DFT results

Task: estimate the DFT (r2SCAN) result for Ta6WAl (Pm-3).
Answer: Ta 5d projected DOS at the Fermi level (states/eV per Ta atom) 0.78, W 5d projected DOS at the Fermi level (states/eV per W atom) 1.05 and Al 3p projected DOS at the Fermi level (states/eV per Al atom) 0.11

Q: What does DFT (r2SCAN) give for OsPb2O5 (Immm, No. 71)?
A: The Pb 6s projected DOS at the Fermi level (states/eV per Pb atom) is 0.065, the Pb 6p projected DOS at the Fermi level (states/eV per Pb atom) is 0.11, the Os 5d projected DOS at the Fermi level (states/eV per Os atom) is 1.33 and the O 2p projected DOS at the Fermi level (states/eV per O atom) is 0.26.

Q: What does r2SCAN+rVV10 give for La3N2 (P-3m1, No. 164)?
A: The La 5d projected DOS at the Fermi level (states/eV per La atom) is 0.58, the La 4f projected DOS at the Fermi level (states/eV per La atom) is 0.080 and the N 2p projected DOS at the Fermi level (states/eV per N atom) is 0.061.

Task: estimate the DFT (r2SCAN) result for Pt8W (I4/mmm, No. 139).
Answer: W 5d projected DOS at the Fermi level (states/eV per W atom) 0.54 and Pt 5d projected DOS at the Fermi level (states/eV per Pt atom) 0.82